[optB88-vdW//rev-vdW-DF2] dissociation of adsorbed HF into adsorbed F and H on Si-terminated Mo₃Si(110) precovered with 17.7 F per nm², slab cell with a surface area of 1.35 nm² (remark: not checked against measurements; the surface itself rearranges; the layer rearranges into a higher form than its reference, and a lower one may exist): surface reaction energy ΔE, each adsorbate in its own cell = 0.16 eV
[HSE06 (relaxed in HSE06)] F-for-O substitution in amorphous Ga-Zn oxide with 5 Ga to every 1 Zn, O site, originally CN = 3 with r(O–Ga) = 1.82, 1.84, 1.95 Å, EC − EF = 0, w.r.t. ½F₂ and ½O₂ (remark: a learned potential made the glass; not checked against measurements; one site in one model; may include the glass's own relaxation; includes a lasting rearrangement of the glass): formation energy of the defect in the +1 charge state = -0.30 eV
[PBEsol (partly with r2SCAN force constants) + T-matrix and Boltzmann transport] β-gallium oxide (space group C2/m, monoclinic), interstitial Fe, charge state +3, 5 unpaired electrons, free-carrier scattering neglected, defect concentration 1 × 10²⁰ cm⁻³, directionally averaged (remark: the same calculation in r2SCAN missed its lab check on dopants that give free carriers; the defect's scattering is probably a little low; leaves out scattering by the defect's spin or reorientation; rough, as a distortion around the defect is nearly unstable): 200 K lattice thermal conductivity = 15.2 W/m-K, 400 K lattice thermal conductivity = 8.61 W/m-K, 600 K lattice thermal conductivity = 6.20 W/m-K
[DFT-r2SCAN] monoclinic ZrO2 (space group P21/c), C on O's site next to Y on Zr's site, charge +2, at a 3-fold site of O, C1 symmetry, local vibrational mode: the highest of 2, mainly a stretch of O-C: fraction of the mode's kinetic energy localized on the defect's C atom = 0.61, fraction of the mode's kinetic energy on one O atom 1.37 Å from the defect C atom = 0.34, fraction of the mode's kinetic energy on one O atom 1.41 Å from the defect C atom = 0.03
[rev-vdW-DF2//r2SCAN+rVV10] a-SiO₂ with 4.1 OH/nm², reaction O-H* + O-Ni(acac)* → (O)2Ni* + Hacac (later ligand exchange; following O-H* + Ni(acac)2 → O-Ni(acac)* + Hacac; the grafted Ni is bonded to one O, one OH and one Si of the surface), in-plane supercell area 1.45 nm² (remark: not checked against measurements; a second program differs on some of this step's energies; a structure isn't fully relaxed; one patch of a glass that a learned potential made): reaction energy to the adsorbed products, before desorption = 0.71 eV
[r2SCAN+rVV10//rev-vdW-DF2] the reaction SiH2Cl2* → SiHCl2* + H* on Si-terminated tetragonal WSi2(112) precovered with 14.5 O per nm², 1.24 nm² cell (remark: the same calculation in rev-vdW-DF2 missed its lab check on clean surfaces' barriers; the surface itself rearranges; it may split as it lands; the layer has a lower arrangement that the search missed; the barrier may be too high, as the path starts above the reactants' lowest state; the layer rearranges into a higher form than its reference, and a lower one may exist; may include a further rebuilding of the surface): activation energy from the adsorbed reactant = 2.82 eV
[r2SCAN+rVV10] Sb/Si(100)-p(2×2) (single adatom, clean surface with buckled dimers) (remark: this method missed its lab check on barriers; the adatom is metastable, as it's lower once it enters or rearranges the surface; may depend on the cell and k-mesh): hopping barrier along the easiest diffusion direction = 0.451 eV
[PBEsol on HSE06 geometries] monoclinic hafnium oxide, Nb-Si pair (Nb_Hf–Si_Hf), charge 0, spin 1/2, about C1 symmetry, nucleus: Nb with 7 O at 2.01 to 2.27 Å, part of the defect and with the most spin (remark: not checked against measurements; the sign means little, as η is near 1): CQ(⁹³Nb) = -64.8 MHz